{"formula": "Pt5CoSi2Ge", "sg": "Pm", "xc": "MACE-MPA-0 (machine-learned potential)", "volume [Å³ per atom]": 14.5}
{"formula": "Ca3ZnO4", "sg": "R-3m", "xc": "MACE-MPA-0 (machine-learned potential)", "volume [Å³ per atom]": 13.0}
{"formula": "calcium lead platinum oxide CaPbPt3O8", "sg": "R3m", "case": "+3% [11-20] uniaxial strain", "xc": "PET-OMat-S (machine-learned potential)", "volume [Å³ per atom]": 14.5}
{"formula": "In2AlAsSb2", "sg": "Imm2", "case": "(001) biaxial strain, ε = -4.5%", "xc": "DFT (LDA)", "volume [Å³ per atom]": 28.4}